Simulation summary

Task: estimate the PBEsol result for RbZn2BO3Br2 (R32, No. 155) (remark: doubtful: two programs disagree under PBEsol).
Answer: birefringence Δn (ne − no) 0.037

Task: estimate the PBEsol result for Fr2BaPbF6 (R3, No. 146).
Answer: enthalpy of formation -2.89 eV/atom

Task: estimate the PBEsol+D3(BJ)-ATM result for Na2LiAs9 (C2/m, No. 12) (remark: without LO-TO splitting).
Answer: highest-frequency Γ mode without LO–TO splitting 433 cm-1

Q: What does rVV10 give for Sr2AsPS6 (R3)?
A: The average electron effective mass is 0.86 m_e.